Simulation summary

PBEsol predicts that Ba2SrO3 (C2/m, No. 12) (C2 order) has an energy relative to the Immm ordering of -0.543 meV per atom.